compound; case; method; remark; result
near-interfacial C_i defect in an a-HfO2/a-InGaZn4O7 stack; 1.1 Å into the amorphous InGaZn4O7 from interface 2, bonded to 3 O at charge +4, bonded to 1 In + 2 O at charge 0; HSE06 hybrid DFT; "one site in one model; one charge is only metastable; not converged with the cell's size; an unsure charge correction; its depth differs with its charge; this method missed its lab check; includes rebonding"; "vertical transition level relative to the a-InGaZn4O7 valence band maximum, q = +3 → +4 1.10 eV; Franck-Condon shift in the final state of the +3 → +4 charge transition 3.31 eV; offset ΔQ of the potential energy minima in the configuration coordinate diagram, +4/+3 18.0 amu^½ Å"
N_O defect near the interface between amorphous Al2O3 and the amorphous InGaZn4O7 beneath it; a-InGaZn4O7 side, 2.2 Å from interface 1, site with 4 Zn nearest neighbors; HSE06 hybrid DFT; "one site in one model; a metastable level; includes a wider rearrangement of the stack; not converged with the cell's size; this method missed its lab check; includes rebonding"; "vertical transition level relative to the a-InGaZn4O7 valence band maximum, q = +2 → +3 -0.18 eV; Franck-Condon shift in the final state of the +2 → +3 charge transition 1.40 eV; offset ΔQ of the potential energy minima in the configuration coordinate diagram, +3/+2 23.8 amu^½ Å"